Simulation summary

Q: What does MACE-MPA-0 (machine-learned potential) give for manganese cadmium tin oxide (MnCdSn2O6) in R3?
A: The bulk modulus is 139 GPa.

Q: What does DFT-LDA give for Te in Pm-3m?
A: The bulk modulus is 59 GPa.
Experiment gives Te (P3121) a bulk modulus of 23 GPa (298 K).